[SOGGA] Li2CdCoN2 (Cm, no. 8): theoretical band gap = 0.00 eV
[HISS] (11-20) In4P3As surface (P3m1, no. 156), slab thickness = 8.4 Å: theoretical band gap = 2.37 eV
[mBEEF] Hf4CrN4 (I4/m, no. 87): theoretical band gap = 0.00 eV
[LAK] (110) c-BAs surface, slab thickness = 11.8 Å: theoretical band gap = 0.65 eV; vs experiment: BAs (cubic, F-43m): band gap 2.1 eV (single crystal, (110) face, approximate, interior of cleaved surface, p-type, possible tip-induced band bending, scanning tunnelling spectroscopy)
[HSE06] monoclinic fergusonite LuNbO4: theoretical band gap = 5.30 eV
[r2SCAN+SOC] Y5HfP6 (C2/m), (010) surface, 11.7 Å film: theoretical band gap = 0.00 eV
[vdW-DF3-opt1] epsilon1-Cu3Ge (Pmmn), (001) surface, 13.5 Å film: theoretical band gap = 0.00 eV
[HSE06] (11-20) ScZrP2 surface (R-3m, no. 166), slab thickness = 5.5 Å: theoretical band gap = 0.00 eV
[r2SCAN] NbO2 (P-1), (010) surface, 8.6 Å film: theoretical band gap = 0.00 eV; vs experiment: bulk NbO2 (I41/a): band gap 0.88 eV
[BLYP] (100) Pt2GeSn surface (Pmmn, no. 59), slab thickness = 11.9 Å: theoretical band gap = 0.00 eV
[HSE06] (110) Nb4N5 surface (I4/m, no. 87), slab thickness = 4.8 Å: theoretical band gap = 0.00 eV
[r2SCAN+SOC] (100) Hf3Si2 surface (P4/mbm, no. 127), slab thickness = 17.4 Å: theoretical band gap = 0.00 eV
[HSE06] SbAlTe3 (P-1), (001) surface, 21.5 Å film: theoretical band gap = 0.28 eV
[TASK] (11-20) Rb2LiIrH6 surface (P-3m1, no. 164), slab thickness = 8.9 Å: theoretical band gap = 3.61 eV
[HSE06] TaMoB, (001) thin film, approximately 8 Å thick, indexed in the unit cell of the ordered structure: theoretical band gap = 0.00 eV
[HSE06] (11-20) ScHfN2 surface (R-3m, no. 166), slab thickness = 6.3 Å: theoretical band gap = 0.00 eV